formula & symmetry & system & functional & remark & result & experiment \\
\hline
LaAgSeTe & R-3m & - & GGA-PBEsol & - & directionally averaged hole effective mass (harmonic mean) 0.652 m₀ & - \\
RuCoCu2 & P4/mmm & - & PBEsol+DMFT & - & calculated bandgap energy 0.00 eV & - \\
Ba3CaS4 & Cmmm & - & HSE06 & - & Hill shear modulus 27.89 GPa; isotropic Young's modulus in the Voigt–Reuss–Hill (VRH) scheme 69.85 GPa; polycrystalline Poisson's ratio ν (Hill average) 0.252; polycrystalline P-wave velocity 4.612 km/s; speed of sound (shear waves, polycrystal) 2.655 km/s; Debye temperature (elastic) 281.1 K & - \\
Pd3Nb6S16Br2 & P1 & distant pair & HISS & - & density of states N(E) averaged over approximately EF ± 0.4 eV 0.168 states/eV per atom & - \\
In3Te4 & R-3m & - & r2SCAN+rVV10 & - & density of states N(E) averaged over approximately EF ± 0.4 eV 0.204 states/eV per atom & - \\
ZrVAt6 & P-31m & neutral Zr antisite on the At site (Zr_At), supercell size: 24 atoms & r2SCAN+D3(BJ) & - & average outward movement of the atoms coordinating the defect site -0.485 angstrom; largest displacement magnitude among host-lattice atoms 0.835 angstrom & - \\
TiTa4Mo5 & P4/mmm & (110)-oriented surface, 9.0 Å thin film & BEEF-vdW & - & work function φ 4.78 eV & - \\
Cu2GeSe3 & P31m & Bi substitutional on Ge (Bi_Ge), 1/6 substitution & r²SCAN & - & a-axis lattice constant 6.888 angstrom; lattice parameter c 6.514 angstrom; mean dopant–neighbour distance over the 4 closest atoms 2.830 angstrom; relative change in mean atomic volume 2.300 % & - \\
MgCd2Sn2Se5 & Cm & neutral Se vacancy (V_Se) (next to 3 Cd and 3 Mg), supercell size: 30 atoms & r²SCAN & - & average outward movement of the atoms coordinating the defect site -0.114 angstrom; largest displacement magnitude among host-lattice atoms 1.493 angstrom & - \\
Ti4Co & I4/m & (100)-oriented surface, 14.0 Å thin film & HISS & - & density of states N(E) averaged over approximately EF ± 0.2 eV 0.660 states/eV per atom & - \\
Zr3TiTe8 & C2/m & neutral F interstitial defect (F_i), supercell size: 24 atoms & HSE06+D3(BJ) & - & density of states N(E) averaged over approximately EF ± 0.4 eV 0.190 states/eV per atom & - \\
Sc4CSe2S & Cmmm & - & HISS & - & density of states N(E) averaged over approximately EF ± 0.4 eV 0.253 states/eV per atom; Hill shear modulus 71.17 GPa; isotropic Young's modulus in the Voigt–Reuss–Hill (VRH) scheme 174.1 GPa; E_mix (ref. Sc4CSe3 and Sc4CS3, both Cmmm) 65.35 meV atom⁻¹; polycrystalline Poisson's ratio ν (Hill average) 0.223; polycrystalline P-wave velocity 6.692 km/s & - \\
Ge2Bi3SbSe8 & Pm & - & rev-vdW-DF2 & - & atomic volume 27.0 Å³ per atom & - \\
SrBi2Al2O7 & R32 & Si substitutional on Al (Si_Al), 1/8 substitution & r²SCAN & - & substitution energy E_sub 1.28 eV & - \\
Rb4GaI5 & I4 & - & GGA-PBEsol & - & atomic volume 45.6 Å³ per atom & - \\
SnTe2 & Pa-3 & (110)-oriented surface, 5.3 Å thin film & GGA-PBEsol & - & calculated Eg^dir 0.896 eV & - \\
La6MoO12 & R-3 & S substitutional on O (S_O) (next to 4 La), 1/24 substitution & GGA-PBEsol & - & calculated largest energy gap near the Fermi level 2.151 eV; calculated electronic gap between occupied and empty levels 2.151 eV & - \\
Sr2Au3Al4Sb & P-4m2 & neutral Sr vacancy (V_Sr), supercell size: 30 atoms & r²SCAN & - & density of states N(E) averaged over approximately EF ± 0.4 eV 0.401 states/eV per atom & - \\
Y2C & Fd-3m & (001)-oriented surface, 5.1 Å thin film & HSE06 & doubtful & calculated bandgap energy 0.22 eV & bulk Y2C (R-3m): band gap = 0 eV (metallic, no gap) \\
InGa3Se4 & - & Ge substituting for Ga (site 3 of 3) in a sheet, 1 in 12 & vdW-DF3-opt2 & doubtful: it includes the strain energy of another functional's geometry & substitution energy E_sub 1.51 eV & - \\
LiRhSe2 & P-3m1 & neutral Ar interstitial defect (Ar_i), supercell size: 36 atoms & rVV10 & - & median photon energy hν for optical transitions 1.624 eV & - \\
HgGeSe & P2_1/m & (010)-oriented surface, 4.0 Å thin film & GGA-PBEsol & - & surface energy per unit area 0.24 J/m^2 & - \\
Ni2Co4PdPt & Pm & - & HSE12s & - & calculated bandgap energy 0.00 eV & - \\
MnFeCo5 & P2/m & - & GGA-PBEsol & doubtful & formation enthalpy 0.03 eV per atom & - \\
BaMnCoP2 & - & thin film exposing the (100) face, ca. 8 Å thick, outermost manganese exchanged for copper & r²SCAN & doubtful & density of states N(E) averaged over approximately EF ± 0.2 eV 0.439 states/eV per atom; spin polarisation near the Fermi level -36.89 %; maximum atom-resolved spin moment 2.985 μ_B & - \\
Ti3WIr2 & - & thin film exposing the (110) face, thickness ≈ 9 Å, indexed as {110} in the underlying cubic cell, Rh substituted for the outermost Ir & OFR2 & - & density of states N(E) averaged over approximately EF ± 0.2 eV 0.928 states/eV per atom & - \\
BaPd4Bi2 & P4_2/mnm & Sb substitutional on Bi (Sb_Bi), 1/8 substitution & HSE06 & - & density of states N(E) averaged over approximately EF ± 0.4 eV 0.414 states/eV per atom & - \\
Ga2SnI6 & R3 & Pb substitutional on Sn (Pb_Sn), 1/4 substitution & r2SCAN+D3(BJ) & - & a-axis lattice constant 7.391 angstrom; lattice parameter c 23.25 angstrom; mean dopant–neighbour distance over the 6 closest atoms 3.267 angstrom; relative change in mean atomic volume 0.398 % & - \\
YGa3 & Pm-3m & (111) surface, 14.6 Å film & r²SCAN & - & surface energy per unit area 0.92 J/m^2 & - \\
V2MoB4 & Immm & C substitutional on B (C_B) (9-fold site), 1/20 substitution & r²SCAN & - & substitution energy E_sub 1.80 eV & - \\
InGa4Bi & F-43m & - & r²SCAN & - & formation enthalpy 0.19 eV per atom & - \\
Sc2TiZnN & P4/mmm & neutral Sc vacancy (V_Sc), supercell size: 30 atoms & r2SCAN+rVV10 & - & density of states N(E) averaged over approximately EF ± 0.4 eV 0.628 states/eV per atom & - \\